Calculated properties

Formula, System, Method, Remark, Result
silicon, "substitutional Al dopant adjacent to a substitutional N dopant, charge state 0, C_3v symmetry", HSE06 at r2SCAN's lattice, -, "mean bond length d_N–Si from the defect N to its 3 nearest Si atoms (64-atom host supercell, 1×1×1 k-mesh) 1.974 angstrom; Al-N bond distance at the defect in the 64-site cell with one k-point 2.132 angstrom"
low-density amorphous structure of InGaZnO₄ at 5.24 grams per cubic centimetre, "O atom (neighbours Zn at 1.84 Å (which has 3 O), Ga at 1.85 Å (4 O), Zn at 1.89 Å (3 O); 2.8 Å from the defect) at an O vacancy (charge +2; the missing O was bonded to 1 In and 3 Zn; nearest metals In at 2.2 Å, Zn at 2.3 Å, Zn at 2.4 Å, Zn at 2.5 Å and Ga at 3.6 Å)", LAK on r2SCAN geometries, such values missed their lab check; a learned potential made the glass; includes a lasting rearrangement of the glass, C_Q(¹⁷O) 4.76 MHz; EFG tensor asymmetry 0.51
the gas-phase dissociation AlMe2(NHtBu)⁺ → AlMe2 + NHtBu⁺ (rearranged), -, ωB97M-V//ωB97X-D3(BJ), not checked against measurements, dissociation energy at 0 K 1.44 eV
gas-phase reaction Si(CH3)2(N(CH3)2)2 + cyclo[OSiH2OSiH2OSiH2] → Si(CH3)2(N(CH3)2)(OSiH2OSiH2OSiH2N(CH3)2), second reactant: a molecular model of a siloxane ring of three Si; surface modeled: silica, r2SCAN-D4//ωB97X-D3(BJ), not checked against measurements, enthalpy barrier at 298 K with respect to the free reactants on the singlet potential energy surface 53.9 kJ/mol